HSE06 gives an Al₂Fe₈Si(100) slab (C2/m) (5.0 Å thin film) a work function of 3.86 eV.
HSE06 gives a Ca₂HN(112̄0) slab (R3̄m) (14.1 Å thin film) an electron affinity of 1.32 eV.
r2SCAN+D3(BJ) gives I substituting for Te (site 3 of 4) in Mo3VS4Te4 (Pm) (1 in 8) a lattice constant a of 5.828 Å, a lattice constant b of 3.355 Å, a lattice constant c of 13.01 Å, a mean distance from the doped site to its 3 nearest neighbours of 2.748 Å and a change in volume per atom of -0.694 %.
MS1 predicts that the Ge_Tl defect in Li₃Tl (Fm3̄m) (site fraction 1/8) has a density of states within about 0.4 eV of the Fermi level of 0.366 states/eV per atom.